First-principles data

RbPd₂Br₅ (rubidium palladium bromide) (No. 15) by r2SCAN+rVV10 => volume 29 Å3/atom
TlSnAs₂ (thallium tin arsenide) (No. 156) by r²SCAN => volume 28 Å3/atom
Ag₄MoO₄ (silver molybdenum oxide) (No. 115), no spin by r²SCAN => volume 17 Å3/atom
As2 Na2 Si1 (No. 72) by GGA-PBE => volume 25 Å3/atom